DFT (r2SCAN) gives Ba₃LaAlGeO₈ (P2₁) an enthalpy of formation of -3.05 eV/atom.

r²SCAN, from the optical spectrum gives Sc₄HfTiN₆ (C2) a Drude plasma energy ħω_p of 5.11 eV.

hybrid DFT (HSE06) gives VCoGe (F4̄3m) (temperature: 300) a lattice thermal cond. κ_latt ∥ c (T = 300 K, HSE06, Boltzmann eq.) of 35.09 W/(m·K) and a HSE06 gain in phonon thermal conductivity at 300 K on removing isotope scattering of 7.1 %.

DFT (r2SCAN) gives Lu₂SnS₅ (Imm2) a shear modulus of 27 GPa and an E-modulus of 68 GPa.